First-principles data

HSE06 hybrid DFT predicts that Ti2PtAl3 [P63/mmc] has a calculated VBM–CBM gap of 0.00 eV.
HSE06 hybrid DFT gives Ni4Mo3WSe16 [C2] a calculated VBM–CBM gap of 0.00 eV.
HSE06 hybrid DFT gives a sheet of WSnSeS3 (on the lattice of WReSeS3) a calculated VBM–CBM gap of 0.00 eV.
TASK gives CsLaIn2Cl6 [R3] a calculated VBM–CBM gap of 3.82 eV.
HSE06+D3 gives CS2 [Cmce] (under 1.5 GPa) a calculated VBM–CBM gap of 3.73 eV.
PBEsol+D3(BJ) gives Zn8SeS3Te4 [C2] a calculated VBM–CBM gap of 1.30 eV.
HSE06 hybrid DFT gives MnTi3O8 [R-3m] a calculated VBM–CBM gap of 3.10 eV.
DFT-LDA predicts that Zr3ReAl3Si2 [P-62m] (uniaxial [0001] strain of +2%) has a calculated VBM–CBM gap of 0.00 eV.
HSE06 hybrid DFT predicts that Co6Zn3Al2Ga [Cmmm] (at the lattice parameters of Ir6Zn3Al2Ga) has a calculated VBM–CBM gap of 0.00 eV.
HSE06 hybrid DFT gives Rb2Al2BiAsH2 [Pm] (uniaxial [010] strain of -0.8%) a calculated VBM–CBM gap of 1.93 eV.
HSEsol gives PCl5 [P4/nmm] a calculated VBM–CBM gap of 2.47 eV.
r2SCAN meta-GGA gives TiP-type HfAs ((0001)-plane biaxial strain: +3%) a calculated VBM–CBM gap of 0.00 eV.